First-principles data

At the r2SCAN+rVV10 level, the reaction O-H* + HfCp(NMe2)3 → O-Hf(C5H5)(NMe2)2* + HNMe2 (HfCp(NMe2)3 = (cyclopentadienyl)tris(dimethylamido)hafnium) at a full inhibitor layer of pivalic acid (bound by tBuCOOH + OH* → C5H9O2* + H2O; 2.8 per nm²), less one molecule per cell, on amorphous SiO2 with 4.1 OH per nm² (1.45 nm² cell) (remark: an unconfirmed saddle; one patch of a glass that a learned potential made; the slab has a lower form) shows a Bader charge of the reacting O atom at the transition state of -1.59 e, a Bader charge of the reacting H atom at the transition state of 0.50 e, a Bader charge of the reacting Hf atom at the transition state of 2.35 e and a Bader charge of the reacting N atom at the transition state of -1.20 e.
According to r2SCAN+rVV10, the reaction O-H* + MoCl5 → O-MoCl4* + HCl at a full inhibitor layer of methanethiol (bound by MeSH + OH* → CH3S* + H2O; 4.5 per nm²) on a-Al2O3 (7.2 OH/nm²) (1.11 nm² periodic slab model) (remark: one patch of a glass that a learned potential made; the slab has a lower form) has a Bader charge of the reacting O atom at the transition state of -1.21 e, a Bader charge of the reacting H atom at the transition state of 0.49 e, a Bader charge of the reacting Mo atom at the transition state of 2.10 e and a Bader charge of the reacting Cl atom at the transition state of -0.51 e.